Q: What does r2SCAN+rVV10 give for cubic Ra2AuAs (Fm-3m, cubic)?
A: The density is 8.98 g/cm³ and the cohesive energy is 3.57 eV/atom.

Q: What does r2SCAN meta-GGA give for tetragonal ErNiZnSi2 (I-4m2, tetragonal)?
A: The density is 7.51 g/cm³, the energy above competing phases is 29 meV/atom and the states at Fermi level is 0.21 per eV per atom.

Q: What does r2SCAN meta-GGA give for L12 CoPt3?
A: The density is 18.44 g/cm³, the energy above competing phases is -3 meV/atom, the cohesive energy is 5.58 eV/atom and the states at Fermi level is 0.79 per eV per atom.

Task: estimate the r2SCAN meta-GGA result for monoclinic KNaLiAs (P21/m, monoclinic).
Answer: density 2.33 g/cm³, energy above competing phases 26 meV/atom and cohesive energy 2.19 eV/atom

Task: estimate the r2SCAN+rVV10 result for Bi4CuNb6Te10 (I-43m).
Answer: density 9.06 g/cm³, cohesive energy 4.12 eV/atom and states at Fermi level 0.342 per eV per atom

Q: What does r2SCAN meta-GGA give for MgSi2O5 (P2/c)?
A: The density is 2.31 g/cm³, the energy above competing phases is 46 meV/atom and the cohesive energy is 6.16 eV/atom.

Task: estimate the r2SCAN meta-GGA result for tetragonal BePt4S5 (I-4m2, tetragonal).
Answer: density 8.85 g/cm³, energy above competing phases 6 meV/atom and cohesive energy 4.80 eV/atom

Q: What does r2SCAN+rVV10 give for Bi2Br5Cl (Pm)?
A: The density is 5.15 g/cm³, the energy above competing phases is 96 meV/atom and the cohesive energy is 2.49 eV/atom.